Simulation summary

r²SCAN run on NiPd3Si4 (space group No. 6), (111) face, spin-paired calculation finished: surface energy γ = 1.38 J/m²
r²SCAN run on Ba2PdSn (space group No. 59), (001) face, alternative termination finished: surface energy γ = 0.44 J/m²
r²SCAN run on CaNd3Ru4O12 (space group Pm), (12-1) surface finished: surface energy γ = 1.47 J/m²
r²SCAN run on Ca3Ta4O12F2 (space group No. 166), (12-32) face finished: surface energy γ = 1.29 J/m²
r2SCAN+rVV10 run on Cu5Pb2Sn4 (space group No. 164), (0001) face finished: surface energy γ = 0.49 J/m²
r²SCAN run on La3Cu4Sn4 (space group No. 71), (011) face finished: surface energy γ = 0.89 J/m²
r²SCAN run on PmAl3 (space group No. 194), (20-21) face finished: surface energy γ = 1.30 J/m²
r²SCAN run on CaAl3SiN5 (space group P21), (001) surface finished: surface energy γ = 1.86 J/m²
r²SCAN run on Be4Zn2As2Te3 (space group No. 119), (100) face finished: surface energy γ = 0.51 J/m²
r²SCAN run on Hf3GeO8 (space group No. 121), (001) face finished: surface energy γ = 1.38 J/m²
r²SCAN run on TlAuSe (space group No. 63), (101) face (remark: perhaps lowered by a distortion) finished: surface energy γ = 0.20 J/m²
r²SCAN run on PdIrO4 (space group No. 10), (10-2) face finished: surface energy γ = 1.33 J/m²
r²SCAN run on Ta2CrFeC3 (space group Cm), (001) surface finished: surface energy γ = 1.98 J/m²
r²SCAN run on RbGaSe2 (space group No. 140), (110) face finished: surface energy γ = 0.18 J/m²
r²SCAN run on Ca2GaSi3 (space group No. 44), (011) face finished: surface energy γ = 0.75 J/m²
r²SCAN run on P2O5 (space group No. 150), (0001) face finished: surface energy γ = 0.38 J/m²
r²SCAN run on Ti3Ga2N2 (space group No. 164), (01-16) face finished: surface energy γ = 1.43 J/m²
r²SCAN run on Co3SiN4 (space group No. 31), (210) face finished: surface energy γ = 1.44 J/m²
r2SCAN+rVV10 run on NaBi3O8 (space group No. 65), (011) face finished: surface energy γ = 0.79 J/m²
r²SCAN run on TaMo5N9 (space group No. 8), (010) face finished: surface energy γ = 2.21 J/m²
r²SCAN run on ordered TaAlGe0.5Si0.5 (space group No. 38), (113) face finished: surface energy γ = 1.52 J/m²
r2SCAN+D4 run on BiCu2SbS4 (space group No. 8), (100) face finished: surface energy γ = 0.31 J/m²
r2SCAN+rVV10 run on AgBi3 (space group No. 44), (021) face finished: surface energy γ = 0.48 J/m²
r²SCAN run on Zn15PtHf16O48 (space group No. 1), (110) face (remark: may be polar) finished: surface energy γ = 1.50 J/m²
r²SCAN run on VFeSn (space group No. 216), (311) face finished: surface energy γ = 1.47 J/m²
r2SCAN+rVV10 run on Rb5Gd2Sc3O10 (space group No. 12), (151) face finished: surface energy γ = 0.64 J/m²
r²SCAN run on Fe2ZrSi (space group No. 225), (111) face, spin-paired calculation (remark: may be polar) finished: surface energy γ = 3.20 J/m²
r2SCAN+rVV10 run on Li3MgZnAl7Sb4Te8 (space group No. 1), (010) face finished: surface energy γ = 0.30 J/m²
r²SCAN run on NbV7S14 (space group No. 147), (11-21) face finished: surface energy γ = 0.49 J/m²
r2SCAN+rVV10 run on Gd4IrTe3 (space group No. 11), (001) face finished: surface energy γ = 0.48 J/m²
r2SCAN+rVV10 run on Rb2Co3Ga13 (space group No. 38), (011) face finished: surface energy γ = 0.84 J/m²
r²SCAN run on Be2InSi2N5 (space group No. 5), (32-1) face finished: surface energy γ = 2.26 J/m²